DFT results

* PtNO₂F₆ (Cmmm, #65): HISS largest local magnetic moment (spin contribution) 0.556 μB